DFT results

trigonal rubidium potassium sodium arsenide RbK3Na2As2 (#156)
functional: hybrid DFT (HSE06)
remark: without LO-TO splitting
highest-frequency Γ mode without LO–TO splitting: 159 cm-1

SrAu3Ag2 (P6/mmm)
functional: vdW-DF-cx
calculated bandgap: 0.0 eV

tetragonal Ta-Pd-Ni compound TaPd2Ni (#123)
functional: vdW-DF2
V/N: 16 A^3/atom

rhombohedral potassium niobium oxide (#160), under +4.5% shear between [11-20] and [1-100]
functional: DFT-PBEsol
strain energy: 5.798 meV atom⁻¹
shear stress τ: 3.240 GPa

cubic Mo-Ni-Ga compound Mo2NiGa (#216)
functional: HSEsol
remark: without LO-TO splitting
highest-frequency Γ mode without LO–TO splitting: 246 cm-1

monoclinic cesium potassium silver antimonide CsK3Ag2Sb2 (#6)
functional: DFT-PBEsol
formation energy per atom: -0.4 eV/atom

tetragonal cesium beryllium arsenide CsBeAs (#129)
functional: DFT-PBEsol
directionally averaged hole effective mass (harmonic mean): 0.212 mₑ
G_VRH: 11.66 GPa
isotropic Young's modulus in the Voigt–Reuss–Hill (VRH) scheme: 25.76 GPa
relative energy vs. the C2/m polymorph: 97.24 meV atom⁻¹
longitudinal sound velocity v_l (polycrystalline): 2.363 km s⁻¹

F (R-3m), at 6 GPa
functional: r2SCAN+D3(BJ)
remark: doubtful
volume change: -25.41 %

orthorhombic BaSi6N8O (#44), ε_biax = -3.6% in the (001) plane
functional: DFT-PBEsol
total (electronic + ionic) dielectric constant: 12

MgZn5O6 (P31m)
functional: DFT (r2SCAN)
average electron effective mass: 0.23 mₑ

rhombohedral Ba-Pd-Au compound BaPd2Au (#166)
functional: PET-OMAD-S (machine-learned potential)
V/N: 24 A^3/atom

rhombohedral Ba-Co-Ga compound Ba2CoGa (#160), [11-20] axis strained uniaxially by +1%
functional: DFT (LDA)
electronic density of states near the Fermi level (within about 0.2 eV): 1.098 states/eV per atom
strain energy: 0.007 meV atom⁻¹
uniaxial stress (+ tensile, − compressive): 0.041 GPa